Crystal; System; Theory; Remark; Transition level above valence band of GaAs (+2/+1) [eV]
an As vacancy with added H near the interface of Al2O3 on As-terminated GaAs(001); 0.7 Å into the GaAs from interface 1, the upper As-terminated (001) face of GaAs against Al2O3; TASK; "one site in one model; a metastable level in HSE06; its depth differs with its charge; the same calculation in HSE06 missed its lab check"; 0.32